First-principles data

crystal	symmetry	case	functional	calculated E_gap [eV]
CrIr2	Cmcm	(001) slab, 8.5 Å film	PBEsol	0.00
Ga4BAs4Sb	R3m	(11-20) slab, 7.9 Å film	HSE06	1.38